Computed values

* AgIn (P21/m), (100) face, 13.0 Å film: MS-PBEl density of states within about 0.2 eV of the Fermi level 0.331 states/eV per atom
* HfAgGe2 (P4/nmm), (101) face, 7.1 Å film: DFT-HSE06 density of states within about 0.2 eV of the Fermi level 0.302 states/eV per atom
* Hf2NiAg3 (P4mm), (110) face, 9.7 Å film: DFT-HSE06 density of states within about 0.2 eV of the Fermi level 0.370 states/eV per atom, spin polarisation near the Fermi level -6.99 %, largest spin moment on one atom 0.174 μB
* Ti4CuZn (P4/mmm), (110) surface, 4.1 Å film: DFT-HSE06 density of states within about 0.2 eV of the Fermi level 0.832 states/eV per atom
* RhCo3Pt, (11-20) thin film, about 8 Å thick, with Ni for the outermost Rh: DFT-PBEsol density of states within about 0.2 eV of the Fermi level 1.232 states/eV per atom, spin polarisation near the Fermi level -43.99 %, largest spin moment on one atom 1.968 μB
* Ba3Au3Ag2 (Cmcm), (010) face, 11.6 Å film: HSE03 density of states within about 0.2 eV of the Fermi level 0.435 states/eV per atom
* Co3Cu5 (R-3m), (11-20) face, 6.2 Å film: DFT-r2SCAN density of states within about 0.2 eV of the Fermi level 0.436 states/eV per atom, largest spin moment on one atom 2.111 μB
* V5Mo4Rh (P4/mmm), (101) surface, 11.9 Å film: DFT-PBEsol density of states within about 0.2 eV of the Fermi level 1.020 states/eV per atom